First-principles data

## hydroxylated α-cristobalite SiO$_{2}$(101) (single silanols, 4.9 OH/nm²), band of the Si-O stretch of OH bonded to Hf and Si (one mode per cell) at the reacting site before the step O-HfCl3* + H2O2 → O-HfCl2(OOH)* + HCl (earlier: HfCl4 binds at O-H and loses Cl as HCl), in-plane cell area of 1.6 nm²
PBEsol results
remark: not checked against measurements; less sure, as it couples to atoms that were held
IR intensity per cell from the dynamic dipole normal to the surface: 28 km/mol

## clean ($\bar{1}$11) face of HfO$_{2}$ in the monoclinic phase, C atom (bonded to N and 2 C; one of 2 alike) of intact adsorbed benzotriazole, areal coverage of 0.76 per square nanometer
HSE06 ΔSCF on r²SCAN+rVV10 geometries results
remark: its lab check passed, but had no case like this; at best metastable, as a reacted form is lower
E$_{B}$(C 1s) (adsorbate-free surface E$_{vac}$ = 0, calibrated to one experimental line): 292.06 eV

## H-terminated 4H-SiC(000$\bar{1}$) (one H per surface C atom), etch step (*Si)3CH + H(g) → (*Si)2CH2 + *Si• (H• breaking the C-Si back bond, from the C side), simulation cell of 0.98 nm²
HSE06-D3(BJ)//r²SCAN+rVV10 results
remark: not checked against measurements; on the hexagonally stacked one of this polytype's two terraces
adsorption energy E$_{ads}$ before reaction (negative = exothermic): -0.03 eV
reaction energy from separated reactants to product: 0.44 eV

## Si(100)-(2×1):H with one H bonded to each Si of every dimer, band of the N-C stretch of CH2 bonded to C and N (mixed with the C-C stretch of CH3 bonded to C; the lower in wavenumber of 2 such; one mode per cell) at the reacting site after the step Si-H* + Hf(NEtMe)4 → Si-Hf(NEtMe)3* + HNEtMe, in-plane cell area of 1.2 nm²
r²SCAN+rVV10 results
remark: the product may have lower forms
ω$_{harm}$: 876 cm^-1
harmonic band position after H → D exchange: 735 cm^-1

## reaction Sc(MeCp)3(g) + 1/3 Si3H8(g) → ScSi(s) + 3 cyclo[C(CH2)CHCHCHCH](g) + 17/6 H2(g)
RPBE//rev-vdW-DF2 results
remark: this method missed its lab check, putting depositions too far uphill
ΔE$_{elec}$ of reaction: 4.40 eV
free energy of reaction, ΔG$_{r}$, at 200 °C and a partial pressure of 1 bar for each gas: 0.97 eV
free energy of reaction, ΔG$_{r}$, at 300 °C and a partial pressure of 1 bar for each gas: 0.37 eV
free energy of reaction, ΔG$_{r}$, at 400 °C and a partial pressure of 1 bar for each gas: -0.22 eV

## hydroxylated anatase TiO$_{2}$(001) with 4.7 terminal OH/nm², reaction O-H* + Ti(OEt)4 → O-Ti(OEt)3* + EtOH (first ligand exchange), A = 1.28 nm² per surface cell
r²SCAN+rVV10 results
ΔE$_{ZPE}$ of adsorption, prior to reaction: 0.02 eV

## O diffusion in bulk Ru
RPBE results
remark: the same calculation in r2SCAN missed its lab check
activation energy for interstitial O migration: 0.99 eV

## initially bare ZrN(100), after replacing 2.4 N per nm² by 3 F each, reaction N(surface) + 3/2 F2(g) → 3 F(surface) + 1/2 N2(g), 0.84 nm² cell
rev-vdW-DF2//r²SCAN+rVV10 results
remark: not checked against measurements
average reaction energy from zero to this coverage: -11.32 eV

## the reactant complex of the gas-phase oxidative addition Rh(hfac)(CO) + HCl → RhH(hfac)Cl(CO), singlet; hfac: hexafluoroacetylacetonate
r²SCAN-D4//ωB97X-D3(BJ) results
remark: not checked against measurements
enthalpy minus the summed enthalpies of the isolated reactants, all at 298 K: -94.7 kJ/mol

## amorphous indium gallium oxide with an atomic In:Ga ratio of 1:5, Ga atom (bonded to 5 O at 1.86 to 2.02 Å) (the 2nd highest in coupling of 3 such), pristine, quenched model 7
r²SCAN results
remark: such values missed their lab check; a learned potential made the glass
⁷¹Ga quadrupole coupling C_Q (eQV_zz/h): 10.8 MHz
η$_{Q}$: 0.73

## wurtzite-type AlN doped with silicon on 4.17% of the cation sites and carbon on 4.17% of the anion sites, no applied stress, one quasirandom Al$_{46}$Si$_{2}$C$_{2}$N$_{46}$ supercell, single-domain homogeneous reversal by way of the h-BN-type structure
LDA results
remark: not checked against measurements
ferroelectric switching barrier: 212.2 meV per formula unit
ΔE between final and initial polarization states, E$_{final}$ − E$_{initial}$, with dopants kept on their original sites: 0.9 meV per formula unit
half the switched polarization along c: 137.7 μC/cm2

## AlN(10$\bar{1}$0) slab with each top Al terminated by a single NH$_{2}$ and each top N by a single H, N atom (in C3H10AlN2O; bonded to 2 H and N; accepting 2 H bonds from N) of the adsorbed product of the step N-AlMe(OiPr)* + N2H4 → N-Al(OiPr)(NHNH2)* + CH4 (earlier: AlMe2(OiPr) monomer binds at N-H and loses Me as CH4), areal coverage of 1.08 per square nanometer
r²SCAN on r²SCAN+rVV10 geometries results
remark: the product may have lower forms
ground-state partial charge on N from Bader analysis: -0.79 e
Bader atomic charge q(N) in the core-hole final state, hole charge counted: -0.93 e
core-hole-induced increase in the adsorbate's Bader electron count (overestimates CT): 0.15

## gas-phase reaction Al(CH$_{3}$)$_{2}$Cl + CH$_{3}$SH → Al(CH$_{3}$S)(CH$_{3}$)Cl + CH$_{4}$
transition-state theory with Eckart tunneling on r²SCAN-D4//ωB97X-D3(BJ) results
remark: the same calculation in ωB97M-V missed its lab check on rates
log10 k at 100 °C (high-pressure limit, k in cm³ molecule⁻¹ s⁻¹): -14.5
log10 k at 200 °C (high-pressure limit, k in cm³ molecule⁻¹ s⁻¹): -14.5
log10 k at 300 °C (high-pressure limit, k in cm³ molecule⁻¹ s⁻¹): -14.4
log10 k at 400 °C (high-pressure limit, k in cm³ molecule⁻¹ s⁻¹): -14.4

## aqueous conversion of [Mg(C2H4NO2)(OH)(H2O)3] (octahedral, singlet, ligand bound by 1 amine N and 1 carboxyl O) to [Mg(C2H4NO2)(OH)(H2O)2] (trigonal bipyramidal, singlet, ligand bound by 1 amine N and 1 carboxyl O), balanced by liquid water; ligand, in any protonation state: glycinate
LC-ωPBE-D3(BJ)/SMD//B3LYP-D4 with no outer waters results
remark: not checked against measurements
standard Gibbs energy change at 25 °C: -4.7 kJ/mol

## shorted capacitor of wurtzite Al$_{0.67}$Sc$_{0.33}$N (0001) between a platinum (111) bottom electrode and a palladium (111) top electrode, 8 cation planes thick, ordered alloy with zigzag chains of the rarer cation, fcc Pt and fcc Pd strained to fit the film, abrupt single-domain model, polarized toward the top interface
r²SCAN+rVV10 results
remark: not checked against measurements
out-of-plane polarisation at the film centre normalised to the bulk value: 100 %

## borosilicate glass with four B to 15 Si (modelled as Si30B8O72), reaction Si-O + HCl → Si-Cl + H-O of one molecule with one Si-O bond, mean over 3 typical bonds
PBE0-D3(BJ) on r²SCAN+rVV10 geometries results
remark: barely checked against measurements; the glass is a bond-switching model; probably about 0.2 eV too low, to judge by coupled cluster on molecules
energy of the transition state with respect to the separated reactants (free molecule and glass): 1.55 eV
barrier height from the molecule's lowest-energy configuration adjacent to the bond: 1.62 eV

## an O vacancy in amorphous Ga-Zn oxide (Ga:Zn = 1:5)
HSE06 results
remark: a learned potential made the glass; not checked against measurements; the RPA puts such levels lower in energy
σ[ε(+2/0)] over samples, each charge at its lowest-energy site: 0.18 eV

## Au(100) slab, initially bare, with F surface coverage of 23.8 atoms per square nanometre, reaction HF(g) → F(surface) + 1/2 H2(g), surface area of 1.34 nm² per cell
RPBE//r²SCAN+rVV10 results
remark: r2SCAN+rVV10 missed its lab check; a rebuilt layer, which a real surface needn't reach
average reaction energy from zero to this coverage: 1.35 eV

## RuSi in Pm$\bar{3}$m, cubic, strained along the (110) plane normal, no lateral cell relaxation
r²SCAN results
remark: past the first instability in r2SCAN
minimum eigenvalue of the acoustic tensor at 9% tensile strain: 36.4 GPa
minimum eigenvalue of the acoustic tensor at 12% tensile strain: 24.1 GPa
minimum eigenvalue of the acoustic tensor at 18% tensile strain: 7.0 GPa

## single Sn interstitial in amorphous SiO$_{2}$ containing one OH group for every six Si atoms, q = 0, ensemble mean over amorphous models, lowest-energy site in each
r²SCAN+rVV10 on r²SCAN geometries results
remark: not checked against measurements; the glass is a bond-switching model
solution energy with bulk tin as the reference state: 0.82 eV
solution energy relative to an isolated Sn atom: -2.57 eV

## interstitial Cl in non-crystalline In-Zn oxide of metal ratio In:Zn = 5:1
HSE06 results
remark: a learned potential made the glass; not checked against measurements; a lower hop is often missed; one hop doesn't show how mobile it is
site-to-site standard deviation of the lowest single-hop migration barrier of Cl in charge state -1: 0.75 eV

## Ru at the Σ5 (001) twist grain boundary in fcc Ir, substituting for Ir, 2.71 solute atoms per nm²
r²SCAN + Landauer transport results
remark: this method missed its lab check on pure metals' clean boundaries; may not be converged
excess specific resistance relative to the clean boundary: 0.028 fΩ m²
resistance-area product: 0.632 fΩ m²
⟨R⟩, average electron reflection probability: 56.1 %
Landauer conductance per unit area: 0.8887 ×10¹⁵ S/m²

## Si$_{2}$Cl$_{6}$ on δ-Ni$_{2}$Si(100) in the b < a < c setting, Ni-terminated, precovered with Si (13.4 nm⁻²), in-plane cell area 1.05 nm²
rev-vdW-DF2 results
remark: this method missed its lab check on clean surfaces
binding energy to the surface (negative if bound): -0.60 eV

## amorphous In-Ga oxide (In:Ga = 2:1), O atom (bonded to 4 In; 3.97 Å from the defect) at an O vacancy holding two H (charge 0; as two H on metals; the missing O was bonded to 4 In; nearest metals In at 2.2 Å, In at 2.2 Å, In at 2.3 Å, In at 2.4 Å and Ga at 3.7 Å)
LAK on r²SCAN geometries results
remark: such values missed their lab check; a learned potential made the glass; the sign means little, as η is near 1
¹⁷O quadrupolar coupling constant C_Q: -2.91 MHz

## CF3C(O)CCOH adsorbed on Rh(100)
detailed balance with unit sticking on RPBE//rev-vdW-DF2 results
remark: the same calculation in rev-vdW-DF2 missed its lab check on binding energies
log10 k$_{des}$(200 °C) in s⁻¹: -9.7
log10 k$_{des}$(300 °C) in s⁻¹: -4.5
log10 k$_{des}$(400 °C) in s⁻¹: -0.9

## gaseous Sc(NH2)(OEt)2, name: amidodiethoxoscandium
PBE0-D3(BJ)//ωB97X-D3(BJ) results
remark: not checked against measurements
vertical ionization potential: 8.63 eV
ionization energy (adiabatic): 8.08 eV
adiabatic electron affinity (EA_a): 0.28 eV
vertical photodetachment energy of the anion: 0.47 eV

## bixbyite In$_{2}$O$_{3}$ in Ia$\bar{3}$, cubic, O-site N, net charge -1 e
HSE06 results
nearest-neighbor N–In distance: 2.09 Å
bond-stretching force constant k between N and its nearest In neighbor: 10.2 eV/Å²
interatomic distance r(N–In) to the 2nd through 3rd closest In atoms: 2.14 Å
radial force constant k$_{r}$ between N and each of the 2nd to 3rd closest neighbouring In atoms: 8.0 eV/Å²
N–In distance (4th nearest In atom): 2.15 Å
N–In stretching force constant for the 4th nearest In atom: 7.4 eV/Å²

## the reaction SiHCl3* → SiHCl2* + Cl* on Ni/Si-terminated NiSi(111) precovered with 6.9 Cl per nm², 1.16 nm² cell
optB88-vdW//rev-vdW-DF2 results
remark: the same calculation in rev-vdW-DF2 missed its lab check on clean surfaces' barriers; the layer rearranges into a higher form than its reference, and a lower one may exist; the clean surface was searched harder than the layer; it binds differently on the clean surface
E$_{TS}$(covered) − E$_{TS}$(clean), both relative to the gas phase: 1.28 eV

## the gas-phase ligand exchange TaF5 + SiCl(CH3)3 → TaClF4 + SiF(CH3)3
transition-state theory with Eckart tunneling on PW6B95-D3(BJ)//ωB97X-D3(BJ) results
remark: not checked against measurements
log10 k at 100 °C (high-pressure limit, k in cm³ molecule⁻¹ s⁻¹): -18.8
log10 k at 200 °C (high-pressure limit, k in cm³ molecule⁻¹ s⁻¹): -17.9
log10 k at 300 °C (high-pressure limit, k in cm³ molecule⁻¹ s⁻¹): -17.4
log10 k at 400 °C (high-pressure limit, k in cm³ molecule⁻¹ s⁻¹): -17.0

## Si$_{0.5}$Ge$_{0.5}$(100) with Si–OH and Ge–H on every dimer, alternating sides along the dimer row, Ru atom (in O3Ru; bonded to 3 O, and to Ge of the surface) of reacted RuO4 (split into O2Ru (on Ge and Si), O (on Si) and O (on Ge and Si)), areal coverage of 0.82 per square nanometer
PBEsol ΔSCF on r²SCAN+rVV10 geometries results
remark: not checked against measurements; one random arrangement of the alloy; other products may be lower; less sure, as electrons probably drifted into a level that the hole pulls down; less sure for a transition metal in a compound
shift in Ru 3d5/2 core ionisation energy relative to ruthenium attached to 4 O in RuO$_{4}$ gas: -9.36 eV

## alpha-GaN, defect pair of the H interstitial and N-site As, charge 0, spin 1/2, about Cs symmetry, nucleus: N with 4 Ga at 1.90 to 1.96 Å, 1.96 Å from the atom with the most spin, mean of 2 alike
r²SCAN on HSE06 geometries results
remark: this charge is never the stable one; in a test radical the isotropic part was over 25% off the all-electron value
¹⁴N Fermi contact hyperfine constant: 31.0 MHz
¹⁴N dipolar HFCC A$_{dip}$ (A∥ = A$_{iso}$ + 2A_dip): 3.09 MHz

## H-terminated diamond(100)-(2×1), one H per dimer atom, at an adsorbed HCl density of 3.0 per nm², removal of one surface atom as CH2(g), surface area of 1.01 nm² per cell
r²SCAN+rVV10 results
remark: not checked against measurements; a rebuilt layer, which a real surface needn't reach; an upper bound
removal energy at the easiest site found, with any ligands taken from the surface: 5.94 eV